monoclinic Pt$_3$TeS$_2$Se$_3$ [Cm], neutral S monovacancy (site 2 of 2), 27 atoms per supercell, pure elements as reference by HSE06+D3(BJ) (remark: doubtful: it includes the strain energy of another functional's geometry) -> E$_{form}$ 2.3 eV